Q: What does r2SCAN+rVV10 give for cubic V2FeO4(110) surface?
A: The surface energy is 1.55 J/m2.

Q: What does DFT (r2SCAN) give for the (102) surface of Zn2SnGeP4 (I-4)?
A: The surface energy is 0.89 J/m2.

Q: What does DFT (r2SCAN) give for tungsten disilicide(101) surface (Pnma, #62)?
A: The surface energy is 2.51 J/m2.

Q: What does DFT (r2SCAN) give for Nb4RuBa3O14F(111) surface (P4bm, #100)?
A: The surface energy is 0.90 J/m2.

Q: What does r2SCAN+rVV10 give for AgAs2P(100) surface (I-42d, #122)?
A: The surface energy is 0.49 J/m2.

Task: estimate the r2SCAN+rVV10 result for Sb2B9N9(0001) surface (P321, #150).
Answer: surface energy 0.13 J/m2

Task: estimate the DFT (r2SCAN) result for RaNaP(100) surface (Pnma, #62).
Answer: surface energy 0.51 J/m2

Task: estimate the DFT (r2SCAN) result for the (0001) surface of Ca3Si4 (P63/m) (remark: may be polar).
Answer: surface energy 0.90 J/m2